Computed values

* BaFe₂HfO₆ (space group P4/mmm, no. 123): PBE cell length a 3.823 Å, lattice parameter c 7.604 Å, calculated density 7.821 g/cm3, mean nearest-neighbour distance 2.041 Å